{"formula": "B6 Cr1 W2", "sg": "P6/mmm", "xc": "r²SCAN", "D_calc [g/cm³]": 10.54, "E_coh [eV per atom]": 6.47, "N(EF) [per eV per atom]": 0.35}
{"formula": "As3 Gd4 Na1 S2", "sg": "R-3m", "xc": "r²SCAN+rVV10", "D_calc [g/cm³]": 6.39, "formation energy with respect to competing phases [meV per atom]": 42, "E_coh [eV per atom]": 5.22, "N(EF) [per eV per atom]": 0.03}
{"formula": "F6 Hg1 W1", "sg": "R-3", "case": "treated as non-magnetic", "xc": "r²SCAN+rVV10", "D_calc [g/cm³]": 5.77, "E_coh [eV per atom]": 4.27}
{"formula": "hexagonal MnScO3", "xc": "r²SCAN", "average volume per atom [A^3/atom]": 10.9}